When the aqueous Sn(OH)₃-OSn(OH)₃ + HF₂⁻ reaction (Sn–O cleavage, SnO₂ cluster model) (2 further explicit waters, etchant at 1 mol/L, an alternative to the lowest path found, a path on which the metal first binds the new group) is calculated with ωB97M-V/C-PCM//B3LYP-D4 (remark: this method missed its lab check; the metal has fewer neighbors than in many solids, so may react far more easily than its film; the metal may hold too few waters; ωB97M-V's barriers on metals are below measured ones; forms with a further bridge, which can be much lower, were left out), the Gibbs energy of activation at 25 °C taken as the largest increase from the reactants or any preceding minimum is 53.0 kJ mol⁻¹.
We ran ωB97M-V/C-PCM//B3LYP-D4 on the aqueous cleavage of the Si-N bond of Si(OSiH3)3-NHSiH3 (a cluster model of silicon oxynitride) by two HF (3 further explicit waters, etchant at 1 mol/L, its parts already together, associative path) (remark: this method missed its lab check; ωB97M-V's Si-N barriers are far below those from measured etch rates) and found that its Gibbs energy of activation at 25 °C taken as the largest increase from the reactants or any preceding minimum is 52.8 kJ mol⁻¹ and its common logarithm of the transition-state theory (TST) rate per bond per second with 1 molar pre-associated etchant at 25 °C is 3.5.
When the aqueous oxidation of the Si-P bond of SiH2(OH)-PH2 (a cluster model of phosphorus-doped silicon) by peracetic acid with HF (3 further explicit waters, etchant at 1 mol/L, its parts already together, a second alternative to the lowest path found, multistep oxidation) is calculated with LC-ωPBE-D3(BJ)/SMD//B3LYP-D4 (remark: this method missed its lab check; the vibrations don't confirm a saddle), the Gibbs energy of activation at 25 °C taken as the largest increase from the reactants or any preceding minimum is 114.8 kJ mol⁻¹.
We ran ωB97M-V/C-PCM//B3LYP-D4 on the reaction of OH⁻ with Si(CF₃)(OH)₂-OSiH₃ in water that breaks the Si-O bond (cluster model of a low-k film or silane monolayer) (3 further explicit waters, etchant at 1 mol/L, an alternative to the lowest path found, associative path) (remark: this method missed its lab check) and found that its Gibbs energy of activation at 25 °C taken as the largest increase from the reactants or any preceding minimum is 49.3 kJ mol⁻¹.
When the aqueous oxidation of the Si-P bond of SiH2(OH)-PH2 (a cluster model of phosphorus-doped silicon) by H2SO5 (3 further explicit waters, etchant at 1 mol/L, its parts already together, multistep oxidation) is calculated with PBE0-D3(BJ)/SMD//B3LYP-D4 (remark: this method missed its lab check; B3LYP-D4 and ωB97M-V disagree, so the saddle may be misplaced), the Gibbs energy of activation at 25 °C taken as the largest increase from the reactants or any preceding minimum is 65.0 kJ mol⁻¹ and the common logarithm of the transition-state theory (TST) rate per bond per second with 1 molar pre-associated etchant at 25 °C is 1.4.
When the aqueous cleavage of the Si-O bond of Si(CH3)(OH)2-OSiH3 (a cluster model of a low-k organosilicate) by acid hydrolysis with H3O⁺ (4 further explicit waters, etchant at 1 mol/L, associative path) is calculated with r2SCAN-D4/SMD//B3LYP-D4 (remark: this method missed its lab check; probably too high, as the hydronium must stay beside the bond), the Gibbs energy of activation at 25 °C taken as the largest increase from the reactants or any preceding minimum is 79.0 kJ mol⁻¹ and the log10(k_Eyring/s⁻¹) per bond at 25 °C with 1 mol/L etchant is -1.0.
We ran LC-ωPBE-D3(BJ)/SMD//B3LYP-D4 on Ge–O bond cleavage in Ge(OGeH₃)(OH)₂-OGeH₃ (a cluster model of GeO₂) by HF together with H₃O⁺ in aqueous solution (3 further explicit waters, etchant at 1 mol/L, its parts already together, an alternative to the lowest path found, associative path) (remark: this method missed its lab check) and found that its Gibbs energy of activation at 25 °C taken as the largest increase from the reactants or any preceding minimum is 38.4 kJ mol⁻¹.
We ran PBE0-D3(BJ)/SMD//B3LYP-D4 on aqueous In-N scission with HF as the etching species (In(NH₂)₂(NH₃)-NHIn(NH₂)₂(NH₃) cluster for InN) (3 further explicit waters, etchant at 1 mol/L, a path on which the metal first binds the new group) (remark: this method missed its lab check; the metal has fewer neighbors than in many solids, so may react far more easily than its film; the metal may hold too few waters; ωB97M-V's barriers on metals are below measured ones; forms with a further bridge, which can be much lower, were left out) and found that its Gibbs energy of activation at 25 °C taken as the largest increase from the reactants or any preceding minimum is 52.7 kJ mol⁻¹ and its log10(k_Eyring/s⁻¹) per bond at 25 °C with 1 mol/L etchant is 3.6.
When Si-Ge bond breaking by F⁻(aq) in SiGe modeled as a Si(GeH₃)(OH)F-GeH₃ cluster (3 further explicit waters, etchant at 1 mol/L, associative path) is calculated with r2SCAN-D4/SMD//B3LYP-D4 (remark: this method missed its lab check; ωB97M-V's barriers for Ge and SiGe are far above those from measured etch rates), the Gibbs energy of activation at 25 °C taken as the largest increase from the reactants or any preceding minimum is 23.6 kJ mol⁻¹ and the log10(k_Eyring/s⁻¹) per bond at 25 °C with 1 mol/L etchant is 8.7.
We ran LC-ωPBE-D3(BJ)/SMD//B3LYP-D4 on the aqueous cleavage of the Ge-Si bond of Ge(OH)F2-SiH3 (a cluster model of SiGe) by HF (3 further explicit waters, etchant at 1 mol/L, an alternative to the lowest path found, associative path) (remark: this method missed its lab check; ωB97M-V's barriers for Ge and SiGe are far above those from measured etch rates) and found that its Gibbs energy of activation at 25 °C taken as the largest increase from the reactants or any preceding minimum is 198.1 kJ mol⁻¹.
We ran PBE0-D3(BJ)/SMD//B3LYP-D4 on the aqueous oxidation of the Si-H bond of SiH-H on an edge of a ten-atom cage cut from silicon and capped with H, as on a (100) face (a cluster model of silicon) by ClO⁻ (3 further explicit waters, etchant at 1 mol/L, multistep oxidation) (remark: this method missed its lab check; only the oxidant's O transfer was searched, and its Cl transfer may be much faster) and found that its Gibbs energy of activation at 25 °C taken as the largest increase from the reactants or any preceding minimum is 74.4 kJ mol⁻¹ and its log10(k_Eyring/s⁻¹) per bond at 25 °C with 1 mol/L etchant is -0.2.
When the Ge–Si oxidation reaction between ClO⁻ and the GeH(SiH₃)₂–SiH₃ molecular cluster model of SiGe in aqueous solution (3 further explicit waters, etchant at 1 mol/L, multistep oxidation) is calculated with ωB97M-V/SMD//B3LYP-D4 (remark: this method missed its lab check; only the oxidant's O transfer was searched, and its Cl transfer may be much faster; ωB97M-V's barriers for Ge and SiGe are far above those from measured etch rates), the Gibbs energy of activation at 25 °C taken as the largest increase from the reactants or any preceding minimum is 51.5 kJ mol⁻¹, the log10(k_Eyring/s⁻¹) per bond at 25 °C with 1 mol/L etchant is 3.8 and the Eyring log(k_2/M⁻¹ s⁻¹) per bond at 25 °C and infinite dilution is 3.8.
When the aqueous cleavage of the Si-O bond of Si(OH)3-OH by water (4 further explicit waters, in pure water, associative path) is calculated with PBE0-D3(BJ)/SMD//B3LYP-D4 (remark: this method missed its lab check), the Gibbs energy of activation at 25 °C taken as the largest increase from the reactants or any preceding minimum is 82.4 kJ mol⁻¹ and the log10 of the per-bond transition state theory rate in s⁻¹ at 25 °C in pure H2O is -1.6.
We ran DLPNO-CCSD(T)/CBS//B3LYP-D4 plus ωB97M-V/SMD solvation on the aqueous oxidation of the Si-Si bond of SiH(SiH3)2-SiH3 (a cluster model of silicon) by HO2⁻ (1 further explicit water, etchant at 1 mol/L, multistep oxidation) (remark: this method missed its lab check; with so few waters the barrier may be far off) and found that its Gibbs energy of activation at 25 °C taken as the largest increase from the reactants or any preceding minimum is 33.3 kJ mol⁻¹ and its log10(k_Eyring/s⁻¹) per bond at 25 °C with 1 mol/L etchant is 7.0.
We ran PBE0-D3(BJ)/SMD//B3LYP-D4 on the aqueous cleavage of the Si-N bond of Si(OSiH3)(NH2)2-NHSiH3 (a cluster model of silicon oxynitride) by water (3 further explicit waters, in pure water, an alternative to the lowest path found, associative path) (remark: this method missed its lab check; ωB97M-V's Si-N barriers are far below those from measured etch rates) and found that its Gibbs energy of activation at 25 °C taken as the largest increase from the reactants or any preceding minimum is 74.3 kJ mol⁻¹.
When the OH⁻-induced splitting of the Si–Si linkage in SiH(SiH₃)F-SiH₃ (a molecular model of silicon) in water with N(CH₃)₄⁺ present (3 further explicit waters, etchant at 1 mol/L, its parts already together, associative path) is calculated with PBE0-D3(BJ)/SMD//B3LYP-D4 (remark: this method missed its lab check), the Gibbs energy of activation at 25 °C taken as the largest increase from the reactants or any preceding minimum is 30.9 kJ mol⁻¹ and the common logarithm of the transition-state theory (TST) rate per bond per second with 1 molar pre-associated etchant at 25 °C is 7.4.